First-principles data

Task: estimate the hybrid DFT (HSE06) result for ZrNbMo2Cr4C4 (I4mm).
Answer: computed energy band gap 0.00 eV

Task: estimate the GW (G0W0@r2SCAN) result for Cd2Zn2Se3Te (C2, monoclinic) (under biaxial strain of -0.5% in the (001) plane).
Answer: computed energy band gap 1.75 eV

Q: What does DFT (PBEsol) give for Hf5Ga3 (P6_3/mcm, hexagonal) (same cell size and shape as Y5Ga3)?
A: The computed energy band gap is 0.00 eV.

Q: What does hybrid DFT (HSE06) give for Mo2RhNi8 (C2/m, monoclinic)?
A: The computed energy band gap is 0.00 eV.

Q: What does DFT (PBEsol) give for Zr5Se4 (I4/m, tetragonal) (-2% axial strain in the [110] direction)?
A: The computed energy band gap is 0.00 eV.

Task: estimate the LDA (VWN)+SOC result for Kr (Fm-3m).
Answer: computed energy band gap 6.57 eV
In the lab, Kr (solid, Fm-3m) shows a band gap of 11.61 eV.

Q: What does revTPSS give for Ba2SrRuO6 (Fm-3m, cubic)?
A: The computed energy band gap is 0.00 eV.

Q: What does evGW@r2SCAN give for MgLiCuGeSTe3 (P1)?
A: The computed energy band gap is 1.61 eV.

Task: estimate the vdW-DF3-opt2 result for C10H2F2O2S2 (C2/c).
Answer: computed energy band gap 1.03 eV

Task: estimate the DFT (PBEsol) result for In3GaAl2Sb6 (Pm, monoclinic) (remark: doubtful: the gap is so narrow that the bands may be crossed or inverted).
Answer: computed energy band gap 0.10 eV

Task: estimate the hybrid DFT (HSE06) result for carbon dioxide (P2_1/c, monoclinic).
Answer: computed energy band gap 8.56 eV

Task: estimate the N12-SX result for La2SbBr2 (P-3m1, trigonal).
Answer: computed energy band gap 0.00 eV

Q: What does AM05 give for Cs2HI (P4/mbm, tetragonal) (+1% biaxial strain in (001), no Poisson relaxation)?
A: The computed energy band gap is 2.88 eV.

Task: estimate the sX-LDA result for C52H46O4 (P-1, triclinic).
Answer: computed energy band gap 2.29 eV

Q: What does WC give for PtAg3 (P6_3/mmc, hexagonal) (initial space group P63/mmc)?
A: The computed energy band gap is 0.00 eV.

Task: estimate the DFT (PBEsol) result for Zn4TeSSe2 (Cm, monoclinic) (uniaxial [010] strain of +2.4%, laterally clamped).
Answer: computed energy band gap 0.86 eV

Task: estimate the hybrid DFT (HSE06) result for Au4Ni (I4/mmm).
Answer: computed energy band gap 0.00 eV

Q: What does hybrid DFT (HSE06) give for Zr2Mo3WO16 (P1, triclinic) (under biaxial strain of +0.5% in the (001) plane)?
A: The computed energy band gap is 4.43 eV.

Task: estimate the evGW@r2SCAN result for C14H16Cl2N2O6 (P-1, triclinic) (1.5 GPa).
Answer: computed energy band gap 4.56 eV

Task: estimate the DFT (PBEsol) result for MgV2O4 (Cmcm, orthorhombic).
Answer: computed energy band gap 0.00 eV

Task: estimate the HSE12s+SOC result for CaIrGaSn (Cmc2_1, orthorhombic) (2 GPa).
Answer: computed energy band gap 0.00 eV

Q: What does hybrid DFT (HSE06) give for BiAsTe3 (P21/m)?
A: The computed energy band gap is 0.86 eV.

Q: What does r2SCAN+rVV10 give for potassium aluminate (Pbca, orthorhombic) (under biaxial strain of +0.8% in the (001) plane)?
A: The computed energy band gap is 4.87 eV.

Task: estimate the HSE12s+SOC result for Ga2Al5As4Bi3 (R3m, rhombohedral).
Answer: computed energy band gap 0.22 eV